Calculated properties

Calculations on the reaction Mo(CO)6 → Mo(CO)5* + CO on amorphous HfO2 with 6.7 × 10¹⁴ F atoms/cm² (1.19 nm² slab cell, gas phase at 10 Pa) with transition-state theory on ωB97M-V//r2SCAN+rVV10 (remark: not checked against measurements; one patch of a glass that a learned potential made; the slab has a lower form) yield a Arrhenius activation energy of desorption of the gaseous product (250 °C) of 0.28 eV and a log10 of the rate constant of desorption of the gaseous product in s⁻¹ (250 °C) of 12.7.
With transition-state theory on optB88-vdW//r2SCAN+rVV10, we obtain for the reaction Ru(EtCp)(NC4H4) → Ru(EtCp)* + NC4H4* (Ru(EtCp)(NC4H4) = (ethylcyclopentadienyl)(pyrrolyl)ruthenium) at a full inhibitor layer of butanethiol (bound by BuSH → C4H9S* + ½ H2; 5.6 per nm²), less one molecule per cell, on bare (100) face of TiN (1.78 nm² slab cell, gas phase at 10 Pa) (remark: not checked against measurements; from a constrained structure, not a true saddle; the reference layer relaxed to a lower form; with estimated vibrations) a log10 of the rate constant of the reaction from the adsorbed state in s⁻¹ (250 °C) of -30.1.
With r2SCAN+rVV10, we obtain for the reaction OMe* + HfCl4 → Cl* + HfCl3(OMe) on α-cristobalite SiO2(101) with 4.9 OCH3 per nm² (1.63 nm² cell) a length of the new Cl-Si bond in the product of 2.03 Å.